Calculated properties

DFT (PBE) run on RuCoNiAl3 [P4mm] finished: calculated band gap = 0.00 eV
DFT (PBEsol) run on GeMgN2 [No. 166], +2% biaxial strain in the (0001) plane finished: static dielectric constant = 25.9